FeRhO3 (iron rhodium oxide) [P63/mmc, hexagonal] / r2SCAN+U / max. atomic moment 3.71 Bohr magnetons / magnetisation μ0M 0.00 T / energy advantage of parallel spin alignment over the best alternative arrangement -264 meV per magnetic atom
Co2ZnSi (cobalt zinc silicide) [P4/mmm, tetragonal] / r2SCAN meta-GGA / max. atomic moment 0.60 Bohr magnetons / magnetisation μ0M 0.00 T / magnitude of the spin polarization at the Fermi level 0.00 % / energy advantage of parallel spin alignment over the best alternative arrangement -17 meV per magnetic atom
Al2IrO6 (aluminum iridium oxide) [P321, trigonal] / r2SCAN meta-GGA / max. atomic moment 1.04 Bohr magnetons / magnetisation μ0M 0.00 T / energy advantage of parallel spin alignment over the best alternative arrangement -84.3 meV per magnetic atom
CaZn2CoTe4 (calcium zinc cobalt telluride) [Pmn21, orthorhombic] / r2SCAN meta-GGA / max. atomic moment 2.29 Bohr magnetons / magnetisation μ0M 0.00 T / energy advantage of parallel spin alignment over the best alternative arrangement -151 meV per magnetic atom
CrRuO5 (chromium ruthenium oxide) [Immm, orthorhombic] / r2SCAN+rVV10 / max. atomic moment 1.19 Bohr magnetons / magnetisation μ0M 0.00 T / magnitude of the spin polarization at the Fermi level 0.00 % / energy advantage of parallel spin alignment over the best alternative arrangement -38 meV per magnetic atom
Mn2WF7 (manganese tungsten fluoride) [C2, monoclinic] / r2SCAN+U / max. atomic moment 4.24 Bohr magnetons / magnetisation μ0M 0.00 T / energy advantage of parallel spin alignment over the best alternative arrangement -16 meV per magnetic atom
V3Fe5Zn2 [P4mm] / r2SCAN meta-GGA / max. atomic moment 2.70 Bohr magnetons / magnetisation μ0M 0.32 T / magnitude of the spin polarization at the Fermi level 3 %
Ni2In-type Co2Ge / r2SCAN meta-GGA / max. atomic moment 1.58 Bohr magnetons / magnetisation μ0M 0.00 T / magnitude of the spin polarization at the Fermi level 0.00 % / energy advantage of parallel spin alignment over the best alternative arrangement -40.2 meV per magnetic atom